Simulation summary

W substituting for Na (W<sub>Na</sub>) (6-fold site) in Sn<sub>3</sub>AuNa<sub>2</sub> [P6<sub>3</sub>/mmc] (1 in 8) was studied in HSEsol (remark: doubtful: the moment doesn't fit the electron count, so bands are partly filled on this k-mesh), where its net spin magnetisation per cell equals 2 μB and its maximum site-projected spin moment equals 1.278 μB.
Within r²SCAN, Pd substituting for Co (Pd<sub>Co</sub>) in L12 Pt<sub>3</sub>Co (1 in 8) (remark: doubtful) is found to have a net spin magnetisation per cell of 22.72 μB.
Within AM05+U, neutral interstitial H (H<sub>i</sub>) in Han purple [I4/mmm] (40-atom cell) is found to have a net spin magnetisation per cell of 4.999 μB and a maximum site-projected spin moment of 0.823 μB.
Cu substituting for Zn (Cu<sub>Zn</sub>) in ZnNaRbS<sub>2</sub> [C2/c] (1 in 6) was studied in GGA-PBEsol, where its net spin magnetisation per cell equals 1 μB and its maximum site-projected spin moment equals 0.345 μB.
Within r²SCAN, a neutral Ni-on-Cu antisite (4-fold site) in Cu2NiSiO5 [C2/m] (36-atom cell) is found to have a net spin magnetisation per cell of 15 μB and a maximum site-projected spin moment of 1.699 μB.
Within r²SCAN, a neutral Ni-on-I antisite (Ni<sub>I</sub>) in Ni<sub>2</sub>LiIO<sub>6</sub> [R3] (40-atom cell) is found to have a net spin magnetisation per cell of 3 μB and a maximum site-projected spin moment of 1.655 μB.
Within vdW-DF2, Sc substituting for Ba (Sc<sub>Ba</sub>) (6-fold site) in Ba<sub>3</sub>P<sub>2</sub>O<sub>8</sub> [R-3m] (8.33% Sc) is found to have a net spin magnetisation per cell of 0.999 μB.
Within r²SCAN, a neutral Pd monovacancy (v<sub>Pd</sub>) (site 3 of 5) in Pd<sub>14</sub>VSc [P4/mmm] (32-atom cell) (remark: doubtful) is found to have a net spin magnetisation per cell of 2.496 μB.
A neutral Ga interstitial (Ga<sub>i</sub>) in GaFeCsF<sub>6</sub> [P312] (27-atom cell) was studied in GGA-PBEsol, where its net spin magnetisation per cell equals 11 μB and its maximum site-projected spin moment equals 3.429 μB.
Sn substituting for Te (Sn<sub>Te</sub>) in zinc telluride [P6<sub>4</sub>22] (1 in 12) was studied in WC, where its net spin magnetisation per cell equals 0.089 μB and its maximum site-projected spin moment equals 0.032 μB.
Ce substituting for Ca (Ce<sub>Ca</sub>) in monocalcium aluminate [P2<sub>1</sub>/m] (1 in 4) was studied in DD-PBE0, where its net spin magnetisation per cell equals 2 μB and its maximum site-projected spin moment equals 1.277 μB.
Within LDA, a neutral Se monovacancy (V<sub>Se</sub>) (next to 1 Sn and 2 Ti) in a sheet of Sn<sub>2</sub>Ti<sub>2</sub>ZrSe<sub>10</sub> (30-atom cell) (remark: doubtful: the moment doesn't fit the electron count, so bands are partly filled on this k-mesh) is found to have a net spin magnetisation per cell of 1.334 μB and a maximum site-projected spin moment of 0.299 μB.
Pb substituting for Ag (Pb<sub>Ag</sub>) in silver tricyanomethanide [Ima2] (1 in 4) was studied in LDA, where its net spin magnetisation per cell equals 0.999 μB and its maximum site-projected spin moment equals 0.238 μB.
Within vdW-DF-cx, P substituting for O (P<sub>O</sub>) (4-fold site) in perovskite GaYO<sub>3</sub> (1 in 24) is found to have a net spin magnetisation per cell of 1 μB and a maximum site-projected spin moment of 0.530 μB.
P substituting for O (P<sub>O</sub>) in hafnium germanate [C2/c] (1 in 16) was studied in r²SCAN, where its net spin magnetisation per cell equals 1 μB and its maximum site-projected spin moment equals 0.303 μB.
Al substituting for Mo (Al<sub>Mo</sub>) (site 4 of 4) in Mo<sub>4</sub>Se<sub>3</sub>Te<sub>5</sub> [Pm] (12.5% Al) was studied in rev-vdW-DF2 (remark: doubtful: the moment doesn't fit the electron count, so bands are partly filled on this k-mesh), where its net spin magnetisation per cell equals 0.556 μB and its maximum site-projected spin moment equals 0.183 μB.
Within r²SCAN+D3(BJ), a neutral F monovacancy (V<sub>F</sub>) (site 2 of 3) in Y<sub>2</sub>CsF<sub>7</sub> [Cmmm] (40-atom cell) is found to have a net spin magnetisation per cell of 1 μB and a maximum site-projected spin moment of 0.055 μB.
Within r²SCAN, a neutral K interstitial in KGeVCl6 [P312] (27-atom cell) is found to have a net spin magnetisation per cell of 7 μB and a maximum site-projected spin moment of 2.141 μB.
O substituting for F (O<sub>F</sub>) in matlockite-type BaFI [P4/nmm] (1 in 8) was studied in r²SCAN, where its net spin magnetisation per cell equals 0.999 μB and its maximum site-projected spin moment equals 0.637 μB.
Within r²SCAN+rVV10, a neutral Zn monovacancy (V<sub>Zn</sub>) (site 4 of 4) in Zn<sub>2</sub>CdTe<sub>3</sub> [P3m1] (36-atom cell) (remark: doubtful: the moment doesn't fit the electron count, so bands are partly filled on this k-mesh) is found to have a net spin magnetisation per cell of 0.706 μB and a maximum site-projected spin moment of 0.079 μB.
Ga substituting for Ge in Ti2GeO6 [C2/c] (1 in 4) was studied in r²SCAN, where its net spin magnetisation per cell equals 1 μB and its maximum site-projected spin moment equals 0.177 μB.
Within GGA-PBEsol, Ag substituting for Ca (Ag<sub>Ca</sub>) in double perovskite MoCaSr<sub>2</sub>O<sub>6</sub> (1 in 4) is found to have a net spin magnetisation per cell of 1 μB and a maximum site-projected spin moment of 0.401 μB.
Within GGA-PBEsol, a neutral Cd monovacancy (V<sub>Cd</sub>) in HgCdMgTe<sub>3</sub> [P-4m2] (24-atom cell) (remark: doubtful) is found to have a net spin magnetisation per cell of 0.272 μB and a maximum site-projected spin moment of 0.047 μB.
A neutral Mg monovacancy (V<sub>Mg</sub>) in ZrMg<sub>2</sub>O<sub>4</sub> [Fd-3m] (28-atom cell) was studied in LDA, where its net spin magnetisation per cell equals 2 μB and its maximum site-projected spin moment equals 0.345 μB.
Within r²SCAN+rVV10, a neutral Ni-on-Br antisite (Ni<sub>Br</sub>) in NiFrBr<sub>3</sub> [P6<sub>3</sub>/mmc] (30-atom cell) is found to have a net spin magnetisation per cell of 11 μB and a maximum site-projected spin moment of 1.544 μB.
Within LDA, a neutral Pb vacancy (site 2 of 2) in CsNaPb2Br6 [R3] (40-atom cell) (remark: doubtful) is found to have a net spin magnetisation per cell of 0.312 μB and a maximum site-projected spin moment of 0.027 μB.
Sb substituting for S (Sb<sub>S</sub>) in HgCd<sub>2</sub>STe<sub>2</sub> [I-4m2] (1 in 5) was studied in r²SCAN+D4, where its net spin magnetisation per cell equals 0.978 μB and its maximum site-projected spin moment equals 0.284 μB.
Within PBEsol+SOC, a neutral As vacancy in RaAs2O6 [P-31m] (27-atom cell) is found to have a net spin magnetisation per cell of 4.984 μB, a maximum site-projected spin moment of 0.579 μB and a maximum absolute site-resolved orbital moment m<sub>orb</sub> of 0.004 μB.
Si substituting for As in Cd2Ge2P3As [C2] (1 in 4) was studied in mBJ, where its net spin magnetisation per cell equals 1 μB and its maximum site-projected spin moment equals 0.199 μB.
Within BEEF-vdW, Gd substituting for Ba (Gd<sub>Ba</sub>) in W<sub>2</sub>Ba<sub>3</sub>O<sub>9</sub> [R-3c] (1 in 6) is found to have a net spin magnetisation per cell of 6 μB and a maximum site-projected spin moment of 6.554 μB.
Bi substituting for Se (Bi<sub>Se</sub>) in yttrium fluoroselenide [P6<sub>3</sub>/mmc] (1 in 18) was studied in GGA-PBEsol, where its net spin magnetisation per cell equals 1 μB and its maximum site-projected spin moment equals 0.360 μB.
Within HISS, vanadium substituting for Ta in TaZrS<sub>2</sub>Te<sub>2</sub> [P3m1] (1 in 4) is found to have a net spin magnetisation per cell of 3.199 μB and a maximum site-projected spin moment of 2.522 μB.